Ti3SiC2 (P63/mmc), H trapped at a vacancy of Ti, the lowest of the inequivalent Ti sites, H next to 3 Ti, one Si atom moved from its own site to a site of Ti by PBEsol on rescaled r2SCAN geometries (remark: not checked against measurements; the lone vacancy reconstructs, with one Si atom moved from its own site to a site of Ti) → Eb of interstitial H to the vacancy (no ZPE, Eb > 0 for attraction) 1.18 eV, zero-point-corrected vacancy binding energy E_bind of interstitial H (ZPE from r2SCAN, positive when binding is favorable) 1.11 eV
tantalum disilicide (P6222, no. 180), hydrogen trapped by the silicon vacancy, H next to 2 Ta and 2 Si by PBEsol on rescaled r2SCAN geometries (remark: not checked against measurements) → Eb of interstitial H to the vacancy (no ZPE, Eb > 0 for attraction) 0.97 eV, zero-point-corrected vacancy binding energy E_bind of interstitial H (ZPE from r2SCAN, positive when binding is favorable) 1.01 eV